First-principles data

Al5PAs3Sb (space group No. 5), C2 order with 50% unlike pairs
functional: DFT (PBEsol)
Vickers hardness (empirical model): 5.718 GPa
longitudinal sound speed in the polycrystalline material: 5.770 km s⁻¹
isotropic aggregate V_S: 3.232 km s⁻¹
Debye temperature Θ_D from the average sound velocity: 374.1 K

Bi2Al3P3S3 (space group Pmm2)
functional: N12-SX
computed band gap E_g: 0.45 eV

Hf4TiSSe9 (space group No. 156)
functional: HSE06+D3(BJ)
volume per atom: 22.8 Å³/atom

WIr2Co (space group No. 40)
functional: HSEsol+SOC
electronic DOS in a window of about ±0.2 eV centered on the Fermi energy: 0.413 states/eV per atom

Ti2VRuN4 (space group No. 187)
functional: HSE06 hybrid DFT
volume per atom: 9.3 Å³/atom

B8 barium monoxide
functional: HSE06 hybrid DFT
volume per atom: 20.4 Å³/atom

nitrogen (space group No. 20)
functional: HSE06+BSE
lowest direct exciton binding energy: 6.398 eV
lowest bright exciton energy: 7.727 eV
onset of the high-absorption region (α ≥ 10/μm): 7.624 eV
589 nm reflectivity: 2.767 %
589 nm refractive index: 1.399
experiment: N2 (solid): refractive index 1.22 (at 488 nm, 60 K)

CI3F3Si (space group No. 12)
functional: HSE06+D3
volume per atom: 31.3 Å³/atom

CuAu-ordered GaP0.5As0.5 (space group No. 115), +2% biaxial strain in the (001) plane
functional: r2SCAN+rVV10
volume per atom: 21.7 Å³/atom

ZrTaN2 (space group No. 51)
functional: PET-OMAD-S (machine-learned potential)
formation energy: -1.60 eV per atom

Cd2TaN3 (space group No. 12), +2.4% uniaxial strain along [100]
functional: r2SCAN meta-GGA
volume per atom: 12.7 Å³/atom

Li2PbGeS3Se (space group No. 8)
functional: B1WC
computed direct gap E_g,dir: 2.995 eV

PoSe2 (space group C2/m)
functional: r2SCAN+rVV10
volume per atom: 29.1 Å³/atom

PdGeO3 (space group No. 12)
functional: HSE06 hybrid DFT
onset of the high-absorption region (α ≥ 10/μm): 4.368 eV
589 nm reflectivity: 13.65 %
589 nm refractive index: 2.172
extinction coefficient at 589 nm: 0.000
193 nm refractive index: 3.067
extinction coefficient at 193 nm: 1.135

Cu2HgSiSeS2Te (space group No. 8), +3% uniaxial strain along [001]
functional: HSE06 hybrid DFT
volume per atom: 22.7 Å³/atom

In3GaTeS3 (space group No. 6), -1% biaxial strain in the (001) plane
functional: r2SCAN meta-GGA
volume per atom: 25.7 Å³/atom

CsZnP (space group No. 187), -2.4% uniaxial strain along [1-100], other dimensions held
functional: mTASK
average electron effective mass: 0.37 m_e

Sr2Mg5Si3 (space group No. 99)
functional: PET-MAD-S 1.6 (machine-learned potential)
remark: without LO-TO splitting
maximum zone-center phonon frequency (no LO-TO splitting): 371 cm-1

CaHgZnSi2 (space group I-4m2)
functional: DFT (PBEsol)
computed band gap E_g: 0.00 eV

Hg3S2Se (space group No. 115)
functional: MACE-MPA-0 (machine-learned potential)
remark: without LO-TO splitting
maximum zone-center phonon frequency (no LO-TO splitting): 239 cm-1

C7H6N4O (space group No. 2)
functional: HSE06+D3(BJ)
remark: doubtful: it includes the strain energy of another functional's geometry
formation energy: 0.10 eV per atom

Cu2Al5 (space group No. 166), +1.6% biaxial strain in the (0001) plane
functional: r2SCAN meta-GGA
volume per atom: 14.8 Å³/atom

Ca2Lu2O5 (space group No. 123)
functional: MACE-MPA-0 (machine-learned potential)
lowest ω_opt(Γ) (< 0 if imaginary): -147.8 cm-1

Ga2SeS (space group R3m)
functional: rev-vdW-DF2
average electron effective mass: 0.15 m_e